Calculated properties

* the transition state in the aqueous cleavage of the Zn-O bond of Zn(OH)(H2O)2-OZn(OH)(H2O)2 (a cluster model of an oxide of In, Ga, Zn or Sn, such as IGZO or ITO) by water (helped by NH3), 3 further explicit waters, etchant at 1 mol/L, hydrolysis; at this point: Zn-O breaks: B3LYP-D4/C-PCM Zn–O(leaving group) distance 2.583 Å, magnitude of the unstable-mode frequency 120 cm⁻¹